First-principles data

wurtzite Al0.67Sc0.33N with Ca on 4.17% of the cation sites and Hf on 4.17% of the cation sites, stress-free, one quasi-random Al28Sc16Hf2Ca2N48 cell, single domain | DFT (LDA) (remark: the same calculation in r2SCAN+rVV10 missed its lab check) | d33: 48.0 pm/V | d31: -17.2 pm/V | d15: -2.7 pm/V | d33,f (clamped film, along c): 18.20 pm/V
gas-phase dissociative ionization e⁻ + YCl2(NMe2) → YCl2 + NMe2⁺ (rearranged) + 2 e⁻ | CCSD(T)//ωB97X-D3(BJ) (remark: not checked against measurements) | thermochemical threshold at 0 K: 9.61 eV
wurtzite AlN (#186), Si dopant on an Al site paired with a B dopant on an Al site (Si$_{Al}$–B$_{Al}$), charge -1, C1 symmetry, local vibrational mode: the 2nd highest of 4, mainly a stretch of N-B, in a phonon gap | DFT-r2SCAN (remark: its lab check passed, but had no case like this) | harmonic wavenumber ν̃: 605 cm-1
single chromium adatom supported on monolayer PtS$_{2}$ in the 1T phase | rev-vdW-DF2 (remark: the same calculation in r2SCAN+rVV10 missed its lab check on barriers; a closer site of lower spin may have been missed) | hopping barrier along the easiest diffusion direction: 0.219 eV
bare (100)-oriented copper surface, Si atom (in Cl5Si2; bonded to 2 Cl and Si, and to 2 Cu of the surface) of reacted Si2Cl6 (split into Cl5Si2 (on Cu) and Cl (on Cu)), coverage 0.99 per nm² | r²SCAN on r²SCAN+rVV10 geometries (remark: other products may be lower) | ground-state QTAIM charge of Si: 1.45 e | final-state Bader charge of Si, including the core-hole charge: 0.48 e | ΔN$_{Bader}$ of the adsorbate (core-hole state minus ground state, overestimates charge transfer): 1.01
MgCp2 adsorbed on bare Cu2O(111), coverage 0.81 per nm², intact | r²SCAN+rVV10 (remark: not checked against measurements; partly dissociated, with a bond stretched by over 18%; a bond of the surface opens) | adsorbate binding energy E$_{b}$ (more negative = stronger binding): -2.67 eV
extra H₂O molecule, whole or dissociated into two OH groups, in amorphous In-Ga oxide (In:Ga = 1:5), at a site beside a void where it rests at charge 0 as two hydroxyls, with O bonded to Ga at 1.97 Å, Ga at 2.12 Å, and O bonded to Ga at 1.93 Å, In at 2.17 Å | DFT-HSE06 (remark: a learned potential made the glass; not checked against measurements, and a related check on crystals missed; one site in one model) | energy of two hydroxyls relative to the intact molecule: -0.16 eV
gaseous TeF3, name: tellurium trifluoride | binary-encounter-Bethe (BEB) theory on G0W0 levels//ωB97X-D3(BJ) (remark: not checked against measurements) | total ionization cross section at an incident electron energy of 100 eV: 7.61 Å² | total ionization cross section at an incident electron energy of 200 eV: 6.70 Å² | total ionization cross section at an incident electron energy of 500 eV: 4.30 Å² | total ionization cross section at an incident electron energy of 1000 eV: 2.70 Å²
amorphous In-Ga-Zn oxide (In:Ga:Zn = 1:1:2), O atom (of a hydroxyl; neighbours Zn at 2.04 Å (which has 4 O), Zn at 2.07 Å (4 O), In at 2.36 Å (5 O); H at 0.966 Å; 0.97 Å from the defect) at an O vacancy holding two H (charge +2; as one H on metal and a hydroxyl; the missing O was bonded to 1 In, 1 Ga and 2 Zn; nearest metals Zn at 2.0 Å, Zn at 2.0 Å, In at 2.2 Å, Ga at 2.4 Å and Zn at 3.4 Å) | DFT-r2SCAN (remark: not checked against measurements; a learned potential made the glass; without the cell's charged background, about 0.2 eV higher per unit of positive charge; with the core hole its sign may differ) | O 1s BE shift (initial state only) vs. mean O BE of the defect-free film: 1.23 eV | O 1s binding energy shift in the initial-state approximation, relative to the same atom without the defect: 1.99 eV
additional magnesium atom in the amorphous ZrSiO$_{4}$ matrix, charge +2, mean over cells' lowest sites | DFT-r2SCAN (remark: this method missed its lab check; a learned potential made the glass) | distance from Mg to its nearest neighbor: 1.94 Å
6-atom manganese cluster on the (111) surface of platinum, lowest form found, unreacted with the surface | RPBE (remark: the same calculation in r2SCAN+rVV10 missed its lab check) | per-atom dissociation energy of the supported cluster into isolated adatoms: -0.09 eV | E$_{detach}$ (one atom to an isolated adatom): -0.13 eV | average binding energy per atom of the supported cluster, free-atom reference (positive = bound): 3.44 eV | fragmentation energy into adsorbed clusters of 4 and 2 atoms: -0.07 eV | fragmentation energy into adsorbed clusters of 3 and 3 atoms: -0.17 eV
fluorinated β-Ga$_{2}$O$_{3}$(010), θ(F) = 11.6 nm⁻², reaction Ga* + 3 F* + NH3(g) → Ga vacancy + GaF2(NH2)(g) + HF(g) at a top Ga atom (originally bonded to 3 F and 2 O), 1.37 nm² cell | RPBE//r²SCAN+rVV10 (remark: r2SCAN+rVV10 missed its lab check on which materials etch; the surface is metastable, as it has a lower form) | total reaction energy per atom removed: 2.49 eV
extra H₂O molecule, whole or dissociated into two OH groups, in amorphous Ga-Zn oxide (Ga:Zn = 2:1) | DD-PBE0 (remark: a learned potential made the glass; not checked against measurements, and a related check on crystals missed) | σ over void-adjacent sites of E(2 OH) − E(molecule): 0.39 eV
a free-standing (0001) film of 6 cation layers cut from hexagonal (P-3m1) La2O3, indexed on a 3.9 × 3.9 × 6.1 Å cell, 2×2 cell, bare | r²SCAN+rVV10 (remark: this method missed its lab check) | surface relaxation of the metal-layer spacing d_1,2 compared with the bulk crystal (first layer outermost, mean of both surfaces): 0.2 % | surface relaxation of the metal-layer spacing d_2,3 compared with the bulk crystal (first layer outermost, mean of both surfaces): 0.1 % | surface relaxation of the metal-layer spacing d_3,4 compared with the bulk crystal (first layer outermost, mean of both surfaces): 0.1 %
one Sn atom filling a single Si vacancy 5.0 Å beneath the Si/Ti-terminated (210) facet of TiSi, axes b < c < a | rev-vdW-DF2 (remark: this method missed its lab check on pure metals) | formation energy of substitutional Sn on the Si site (relative to bulk solid α-Sn and Si): 1.89 eV
bare Mo(110), band of the symmetric Mo-O stretch of O bonded to C and two Mo (2 modes per cell) at the reacting site after the step Ru(dmbd)(CO)3 → Ru(dmbd)(CO)2* + CO* (dmbd = 2,3-dimethylbutadiene), 1.1 nm² cell | r²SCAN+rVV10 (remark: the product may have lower forms) | mean length of the bonds involved in the stretch: 2.193 Å | axial component of the bond's Cartesian interatomic force constant: 6.2 eV/Å² | proportion of the band due to the named motion: 61 %